First-principles data

* BaCu₂SnSe₄ in Ama2, #40: r2SCAN+rVV10 density 5.56 g cm⁻³, decomposition energy (negative if stable) 4 meV atom⁻¹, atomization energy per atom 3.97 eV atom⁻¹ [lab value: density = 5.501 g/cm³ (orthorhombic, calculated from X-ray cell)]
* inverse perovskite Ti₃AlN: r2SCAN meta-GGA density 4.41 g cm⁻³, decomposition energy (negative if stable) 55 meV atom⁻¹, atomization energy per atom 5.52 eV atom⁻¹, DOS(EF) 0.78 per eV per atom
* cubic CsClO₄: r2SCAN meta-GGA density 3.14 g cm⁻³, atomization energy per atom 2.91 eV atom⁻¹ [lab value: CsClO4 (H0_2, Pnma): density = 3.327 g/cm³]
* Na2LiI5 in C2/m: r2SCAN+rVV10 density 4.15 g cm⁻³, decomposition energy (negative if stable) 34 meV atom⁻¹, atomization energy per atom 2.44 eV atom⁻¹